compound & case & functional & remark & Ru–F distance in the transition state, breaking bond [Å] & imaginary frequency of the transition state (magnitude, rigid slab) [cm-1] & net atomic Bader charges summed over the adsorbate in the transition state [e] & zero-point energy contribution to the forward activation barrier [eV] \\
\hline
dissociation of adsorbed RuF5 into adsorbed RuF4 and F on NH-precovered Ru(0001) (7.9 NH per nm²) & periodic surface cell of 1.02 square nanometres & rev-vdW-DF2 & the layer rearranges into a higher form than its reference, and a lower one may exist & 2.70 & 114 & -1.79 & -0.04 \\